Calculated properties

C5Ti3WZr [R3m] / PET-MAD-S 1.6 (machine-learned potential) / elastic stiffness coefficient c44 182.1 GPa / Voigt-Reuss-Hill Poisson ratio ν_VRH 0.216 / longitudinal sound velocity vl (polycrystalline) 7.920 km s⁻¹ / aggregate shear-wave velocity VS 4.765 km s⁻¹ / Debye temperature from elastic wave velocities 709.5 K
As2In3Sb [P-3m1] / PET-OMat-S (machine-learned potential) / elastic stiffness coefficient c44 22.63 GPa / Voigt-Reuss-Hill Poisson ratio ν_VRH 0.361 / longitudinal sound velocity vl (polycrystalline) 3.300 km s⁻¹ / aggregate shear-wave velocity VS 1.538 km s⁻¹ / Debye temperature from elastic wave velocities 175.3 K
Au3Ca2Cd2Pd [P3m1], lattice parameters set to Ca2PdAu3In2 values / MACE-MPA-0 (machine-learned potential) / elastic stiffness coefficient c44 20.83 GPa / Voigt-Reuss-Hill Poisson ratio ν_VRH 0.337 / longitudinal sound velocity vl (polycrystalline) 3.004 km s⁻¹ / aggregate shear-wave velocity VS 1.491 km s⁻¹ / Debye temperature from elastic wave velocities 176.3 K
La4Ga2O [I4/mmm] / MACE-MPA-0 (machine-learned potential) / elastic stiffness coefficient c44 18.17 GPa / Voigt-Reuss-Hill Poisson ratio ν_VRH 0.318 / longitudinal sound velocity vl (polycrystalline) 3.978 km s⁻¹ / aggregate shear-wave velocity VS 2.055 km s⁻¹ / Debye temperature from elastic wave velocities 227.6 K